* Sr2Si2Se5 in P21/c: r²SCAN+rVV10 3p orbital population per Si atom (occupied states) 2.4, 4p orbital population per Se atom (occupied states) 4.8, Se 4p-band center vs. VBM (occupied states) -2.11 eV
* Sr2SnGe in Amm2: r2SCAN 5s orbital population per Sn atom (occupied states) 1.6, band center ε_5s − E_F of occupied Sn states -7.49 eV, 5p orbital population per Sn atom (occupied states) 3.5, band center ε_5p − E_F of occupied Sn states -2.25 eV, 4s orbital population per Ge atom (occupied states) 1.6, band center ε_4s − E_F of occupied Ge states -8.39 eV
* Ca5In2Sn in I4/mcm: r2SCAN 5s orbital population per In atom (occupied states) 1.5, band center ε_5s − E_F of occupied In states -5.35 eV, 5p orbital population per In atom (occupied states) 3.3, band center ε_5p − E_F of occupied In states -1.28 eV, 5s orbital population per Sn atom (occupied states) 1.7, band center ε_5s − E_F of occupied Sn states -6.95 eV
* Cu3(P2O7)2 in P21/c: r2SCAN 3d orbital population per Cu atom (occupied states) 9.0, band center ε_3d − E_F of occupied Cu states -2.84 eV, 3p orbital population per P atom (occupied states) 1.1, band center ε_3p − E_F of occupied P states -6.04 eV, 2p orbital population per O atom (occupied states) 5.0, band center ε_2p − E_F of occupied O states -3.75 eV
* Lu2CuB4O10 in P21/c: r²SCAN+U 2p orbital population per B atom (occupied states) 1.0, B 2p-band center vs. VBM (occupied states) -5.82 eV, 2p orbital population per O atom (occupied states) 4.9, O 2p-band center vs. VBM (occupied states) -3.50 eV
* InAlAs2 in R3m: r²SCAN+rVV10 5s orbital population per In atom (occupied states) 1.0, In 5s-band center vs. VBM (occupied states) -5.97 eV, 5p orbital population per In atom (occupied states) 1.7, 3p orbital population per Al atom (occupied states) 1.7, 4s orbital population per As atom (occupied states) 1.5, As 4s-band center vs. VBM (occupied states) -10.86 eV
* GeO2 (germanium dioxide) in C2: r2SCAN 4s orbital population per Ge atom (occupied states) 0.5, Ge 4s-band center vs. VBM (occupied states) -7.11 eV, 4p orbital population per Ge atom (occupied states) 0.9, Ge 4p-band center vs. VBM (occupied states) -3.72 eV, 2p orbital population per O atom (occupied states) 5.0, O 2p-band center vs. VBM (occupied states) -1.94 eV
* Ti4NbAl3 in P4/mmm: r2SCAN 3d orbital population per Ti atom (occupied states) 2.9, band center ε_3d − E_F of occupied Ti states -1.52 eV, 4d orbital population per Nb atom (occupied states) 4.5, band center ε_4d − E_F of occupied Nb states -1.64 eV, 3p orbital population per Al atom (occupied states) 2.5, band center ε_3p − E_F of occupied Al states -2.77 eV
* MnTi(SO4)3 in R3c: r²SCAN+U 3d orbital population per Mn atom (occupied states) 5.1, Mn 3d-band center vs. VBM (occupied states) -1.56 eV, 3d orbital population per Ti atom (occupied states) 1.9, Ti 3d-band center vs. VBM (occupied states) -5.17 eV, 3p orbital population per S atom (occupied states) 1.2, S 3p-band center vs. VBM (occupied states) -7.26 eV
* RbTlBeBr4 in P21/m: r²SCAN+rVV10 4p orbital population per Rb atom (occupied states) 6.0, Rb 4p-band center vs. VBM (occupied states) -9.01 eV, 6s orbital population per Tl atom (occupied states) 2.0, Tl 6s-band center vs. VBM (occupied states) -3.07 eV, 6p orbital population per Tl atom (occupied states) 0.7, 4p orbital population per Br atom (occupied states) 5.4
* RbV2(PO4)3 in C2: r²SCAN+U 2p orbital population per O atom (occupied states) 5.0, O 2p-band center vs. VBM (occupied states) -3.89 eV
* Zn2TiWO6 in R3: r²SCAN+U 3d orbital population per Zn atom (occupied states) 9.9, Zn 3d-band center vs. VBM (occupied states) -6.42 eV, 3d orbital population per Ti atom (occupied states) 1.9, Ti 3d-band center vs. VBM (occupied states) -5.23 eV, 5d orbital population per W atom (occupied states) 3.5, W 5d-band center vs. VBM (occupied states) -4.20 eV